| Formula | Space group | Functional | Formation energy [eV/atom] |
|---|---|---|---|
| B1 S1 W1 | P-3m1, No. 164 | r2SCAN+rVV10 | -0.5 |